Computed values

| compound | space group | theory | volume [Å³/atom] |
|---|---|---|---|
| BaZr12C9O6 | C2/m | DFT (r2SCAN) | 14.6 |
| orthorhombic BaY₄Ga₅ | Cmcm, no. 63 | r²SCAN+rVV10 | 26.6 |
| orthorhombic BaSi₄O₉ | Ama2, no. 40 | DFT (r2SCAN) | 14.8 |
| tetragonal Cu₂Mg₅NiO₈ | P4/mmm, no. 123 | r²SCAN+U | 9.3 |
| orthorhombic SrY₂Ge₂Te | Pmmn, no. 59 | DFT (r2SCAN) | 27.3 |
| rhombohedral Pt₂Cu₃ | R3̄m, no. 166 | DFT (r2SCAN) | 13.3 |
| tetragonal PbMg₄O₅ | I4/m, no. 87 | hybrid DFT (HSE06) | 11.3 |
| cubic Hf₁₅WC₁₆ | Im3̄m, no. 229 | DFT (r2SCAN) | 12.3 |
| orthorhombic ZnNiMnO₄ | Imma, no. 74 | r²SCAN+U | 10.2 |
| monoclinic ordered Ba₀.₅Ca₀.₅H₂ | P2₁/m, no. 11 | DFT (r2SCAN) | 15.1 |
| orthorhombic MnGe | Pnma, no. 62 | DFT (r2SCAN) | 14.3 |
| La2NS | R-3m | DFT (r2SCAN) | 21.8 |
| orthorhombic BeTe | Pnnm, no. 58 | r²SCAN+rVV10 | 23.4 |
| triclinic Al₃CrVSiO₁₂ | P1̄, no. 2 | DFT (r2SCAN) | 11.4 |
| hexagonal TbNi₃GaB | P6/mmm, no. 191 | revTPSS | 12.7 |
| monoclinic Sc₆Ta₂C₇ | C2/m, no. 12 | DFT (r2SCAN) | 13.0 |
| monoclinic Sr₁₂GeAs₃N₄ | Pm, no. 6 | DFT (r2SCAN) | 26.5 |
| orthorhombic V₃Mo₂Re₄N₈ | Pmn2₁, no. 31 | DFT (r2SCAN) | 10.3 |
| α-YAl₃ | - | DFT (r2SCAN) | 19.7 |
| orthorhombic CaHg₂O₂ | Cmc2₁, no. 36 | DFT (r2SCAN) | 18.8 |
| Cs36TlBr39 | Pmm2 | r²SCAN+rVV10 | 40.8 |
| cubic Ho₅Tm₃Ir₂In₂ | F4̄3m, no. 216 | DFT (r2SCAN) | 25.6 |
| LaI2Cl | P21/m | r²SCAN+rVV10 | 34.1 |
| TiSiP | P4/nmm | DFT (r2SCAN) | 14.7 |